We ran r2SCAN meta-GGA on the F-N pair (F on Cu's site and interstitial N) in Cu (space group Fm-3m) (108-site supercell, 3.46 Å apart, sharing 1 host neighbour, N beside 6 Cu) (remark: not checked against measurements) and found that its binding energy (positive if they attract) is 0.053 eV. When the reaction Hf(NMe2)4 → Hf(NMe2)3* + NMe2* (Hf(NMe2)4 = tetrakis(dimethylamido)hafnium) at a full inhibitor layer of methanesulfonic acid (bound by MeSO3H → CH3SO3* + ½ H2; 5.7 per nm²) on bare (0001) face of ruthenium (A = 1.57 nm², P = 10 Pa) is calculated with transition-state theory on rev-vdW-DF2//r2SCAN+rVV10 (remark: not checked against measurements; a structure isn't fully relaxed; an inhibitor lifts off the surface, over an unknown barrier; from a constrained structure, not a true saddle; includes a rearrangement of the surface; the inhibitors move aside, over an unknown barrier; with estimated vibrations), the log10 of the rate constant of the reaction from the adsorbed state in s⁻¹ (250 °C) is -28.0. When an O vacancy in a stack of amorphous Ta2O5 between TiN(001) electrodes (2.1 Å from the electrode's outer plane at interface 1, at a site bonded to 2 Ta + 1 Ti, 8.6×10¹³ per cm²) is calculated with r2SCAN meta-GGA (remark: one site in one model), the number of Bader electrons that the electrode gains from the defect is 0.18 and the shortest distance across the vacancy, Ta-Ti is 2.98 Å. When CH4 adsorbed on amorphous SiO2 with 4.1 F per nm² (coverage 0.69 per nm², intact) is calculated with ωB97M-V//r2SCAN+rVV10 (remark: not checked against measurements; one small patch, and a learned potential made the glass; the surface is metastable, as it has a lower form), the adsorption energy (negative if bound) is -0.22 eV. When the second transition state in the aqueous oxidation of the Si-Si bond of SiH(OH)-SiH2 in the ring SiH(OH)(SiH2)3 (a cluster model of amorphous silicon) by peracetic acid (3 further explicit waters, etchant at 1 mol/L, multistep oxidation; at this point: Si-O forms, Si-Si breaks and O-O breaks) is calculated with B3LYP-D4/C-PCM, the Si-Si distance (bond to the leaving group) is 2.406 Å and the magnitude of the imaginary frequency is 270 cm-1. When Ag substituting for Co at the Σ11 (113)[1-10] symmetric tilt grain boundary in fluorite CoSi2 (one solute atom per 0.94 nm²) is calculated with DFT (PBEsol) (remark: not checked against measurements), the segregation energy from a substitutional site in bulk CoSi2 (negative if bound) (most stable site) is -0.76 eV. We ran B2GP-PLYP-D3(BJ)//ωB97X-D3(BJ) on the gas-phase electron-impact dissociative ionization FeF + e⁻ → F⁺ + Fe + 2e⁻ (remark: not checked against measurements; a ground state's spin is unsure) and found that its thermochemical threshold energy at 0 K is 21.96 eV. When Al_i in B1 MgO is calculated with G0W0 from r2SCAN + r2SCAN relaxation energies (remark: a lower state may be missing; an unsure finite-size correction; the host's gap may be too narrow; not converged with the cell's size; not checked against measurements), the transition level above valence band (+3/+2) is 5.41 eV. We ran HSE06 on r2SCAN geometries on an ordered alloy with B substituting for 1 of 8 Al atoms in AlN (space group P6_3mc) (wurtzite phase, neutral Al7BN8 cell with P3m1 symmetry, sheared on the (10-10) plane in the [-12-10] direction, all other stresses relaxed to zero) (remark: not checked against measurements; the functionals may not fail in the same way; earlier instabilities weren't tested) and found that its ideal shear strength (estimated at r2SCAN's peak strain) is 16.9 GPa. We ran transition-state theory on ωB97M-V//r2SCAN+rVV10 on the reaction C4H12NSi* + H2O → C4H13NOSi + H* at a full inhibitor layer of bis(dimethylamino)dimethylsilane (bound by SiMe2(NMe2)2 + H* → SiC4H12N* + C2H7N; 2.3 per nm²) on hydroxylated m-ZrO2(-111) with 4.5 bridging OH/nm² (A = 1.33 nm², P = 10 Pa) (remark: r2SCAN+rVV10 missed its lab check on layers' densities and losses; a higher saddle may lie on the way; with estimated vibrations) and found that its log10 of the rate constant of the reaction from the adsorbed state in s⁻¹ (250 °C) is -2.0. When the first intermediate in the aqueous cleavage of the Si-N bond of Si(NH2)2F-NHSiH3 (a cluster model of silicon nitride) by acid hydrolysis with H3O⁺ (4 further explicit waters, etchant at 1 mol/L, associative path; at this point: adduct) is calculated with B3LYP-D4/C-PCM, the Si-N distance (bond to the leaving group) is 1.719 Å, the Si-O distance (new bond) is 1.755 Å and the angle between the new bond and the bond to the leaving group is 117 degrees. We ran HSE06 on r2SCAN+rVV10 geometries on Ba-substituted TiO2 in the brookite phase (1 Ba replacing Ti, 1 O vacancy, 16-f.u. cell) (lowest-energy configuration found, zero stress, space group P1) (remark: not checked against measurements; the brookite cell is partly reconstructed; the brookite cell's phonons weren't tested) and found that its calculated band gap is 4.11 eV. When the aqueous cleavage of the Si-O bond of SiF3-OB(OH)3⁻ (a cluster model of borosilicate glass) by acid hydrolysis with H3O⁺ (3 further explicit waters, etchant at 1 mol/L, associative path) is calculated with ωB97M-V/SMD//B3LYP-D4 (remark: this method missed its lab check), the electronic energy of the reactant complex relative to the separated reactants is -76.1 kJ/mol, the electronic energy of the first transition state relative to the separated reactants (Si-O forms) is -62.3 kJ/mol, the electronic energy of the first intermediate relative to the separated reactants (adduct) is -73.6 kJ/mol, the electronic energy of the second transition state relative to the separated reactants (H transfer) is -51.3 kJ/mol, the electronic energy of the second intermediate relative to the separated reactants (adduct) is -78.8 kJ/mol and the electronic energy of the third transition state relative to the separated reactants (H transfer) is -63.0 kJ/mol. When Va_N in sinoite (Si2N2O) (most stable configuration of each charge state) is calculated with r2SCAN meta-GGA (remark: not checked against measurements), the lowest principal value of the elastic dipole (positive if it expands the crystal) (charge +1, Fermi level at the valence band top) is -11.3 eV, the middle principal value of the elastic dipole (positive if it expands the crystal) (charge +1, Fermi level at the valence band top) is -7.2 eV and the highest principal value of the elastic dipole (positive if it expands the crystal) (charge +1, Fermi level at the valence band top) is -2.9 eV. We ran DD-PBE0 on HSE06 geometries on Ti_i in m-HfO2 (charge +3, spin 1/2, about C1 symmetry, nucleus: O with 1 Ti at 2.15 Å and 4 Hf at 2.20 to 2.44 Å, 2.15 Å from the atom with the most spin) and found that its isotropic ¹⁷O hyperfine coupling a is -1.31 MHz, its axial ¹⁷O hyperfine coupling b (A∥ = a + 2b) is -4.00 MHz, its quadrupole coupling eQVzz/h of ¹⁷O is -2.49 MHz and its net spin on the atom (in its Voronoi cell) is 0.029 electrons. When P42/nmc tetragonal HfO2 containing 6.25% yttrium and 6.25% niobium on the metal sites (stress-free, Hf28Y2Nb2O64 SQS supercell, one configuration) is calculated with r2SCAN meta-GGA (remark: not checked against measurements), the calculated band gap (counting any defect levels) is 3.79 eV. When an O atom (bonded to 3 In and 1 Ga; 3.33 Å from the defect) at an O vacancy holding one H (charge +1; as H on metal; the missing O was bonded to 3 In and 1 Ga; nearest metals In at 1.9 Å, In at 2.2 Å, In at 2.6 Å, Ga at 2.7 Å and In at 3.8 Å) in amorphous oxide with a metal composition of In:Ga:Zn = 3:2:1 is calculated with r2SCAN meta-GGA (remark: such values missed their lab check; a learned potential made the glass), the quadrupole coupling C_Q of ¹⁷O is 1.93 MHz and the field-gradient asymmetry η is 0.59. We ran r2SCAN meta-GGA on antipolar orthorhombic (Pbca) ZrO2 with Ce on 6.25% of the cation sites (clamped to the polar phase's (111) plane at -2% biaxial strain, in its own lowest orientation, one quasi-random Zr30Ce2O64 cell) (remark: not checked against measurements) and found that its shortest edge of the pseudocubic cell is 5.047 Å, its middle edge of the pseudocubic cell is 5.087 Å and its longest edge of the pseudocubic cell is 5.249 Å. We ran r2SCAN with semicore states on an In atom (bonded to 6 O at 2.06 to 2.32 Å) in amorphous InGaZnO4 of low density (5.24 g/cm³) (defect-free, quenched sample 3) (remark: such values missed their lab check, which had only other elements; a learned potential made the glass) and found that its quadrupole coupling C_Q of ¹¹⁵In is -114 MHz. When gaseous Y(SiH3)Cl2⁻ (doublet, anion of: dichloro(silyl)yttrium) is calculated with ωB97X-D3(BJ), the Hirshfeld charge on the Y atom is 0.19 e, the Hirshfeld charge on the silyl ligand is -0.42 e, the Hirshfeld charge on each Cl atom is -0.38 e, the Hirshfeld spin population on the Y atom is 0.92, the Hirshfeld spin population on the silyl ligand is 0.05 and the Hirshfeld spin population on each Cl atom is 0.02. We ran rev-vdW-DF2 on the reaction Ir(EtCp)(chd)* → Ir(cyclo[C(CHCH3)CHCHCHCH])(chd)* + H* on Ir(211) precovered with 7.7 O per nm² (1.82 nm² cell, chd: 1,3-cyclohexadiene) (remark: this method missed its lab check on clean surfaces' barriers; DFT didn't follow the whole path) and found that its activation barrier from the adsorbed reactant is 0.63 eV and its energy of the transition state relative to the gas-phase reactant is -1.31 eV. We ran r2SCAN on HSE06 geometries on the (H_i–Va_C) defect complex in C (space group Fd-3m) (charge -2, spin 1/2, about Cs symmetry, nucleus: C with 4 C at 1.54 to 1.56 Å, 2.45 Å from the atom with the most spin, mean of 2 alike) (remark: in a test radical the isotropic part was over 25% off the all-electron value) and found that its isotropic ¹³C hyperfine coupling a is 27.6 MHz and its axial ¹³C hyperfine coupling b (A∥ = a + 2b) is 3.31 MHz. We ran r2SCAN+rVV10 on the reaction Ru(tmm)(CO)3 → C7H5O3Ru* + H* (by C-H scission; Ru(tmm)(CO)3 = tricarbonyl(trimethylenemethane)ruthenium) on Cu2O(100) with 5.6 bridging OH per nm² (a model of copper's native oxide) (1.43 nm² cell) (remark: not checked against measurements) and found that its reaction energy (from the separated reactants to the adsorbed products, with the surface annealed) is -0.29 eV. We ran PBE0-D3(BJ)/SMD//B3LYP-D4 with no outer waters on the displacement of 3 H2O from aqueous [Ru(H2O)6]³⁺ by one C6H15NO3 to form [Ru(C6H15NO3)(H2O)3]³⁺ (ligand, in any protonation state: triethanolamine) (remark: the same calculation in ωB97M-V/SMD missed its lab check; the method's mean absolute error on like measurements is 8.8 log units) and found that its log10 of the binding constant at 25 °C is 20.7.